Simulation summary

Calculations on a pair of substitutional tantalum (replacing molybdenum) and interstitial oxygen atoms in molybdenum (Im-3m) (108-atom host supercell, defects separated by 3.76 Å, no host atom adjacent to both, 4 molybdenum atoms next to the oxygen) with RPBE on rescaled r²SCAN geometries (remark: not checked against measurements) yield an Eb (positive if bound) of 0.042 eV.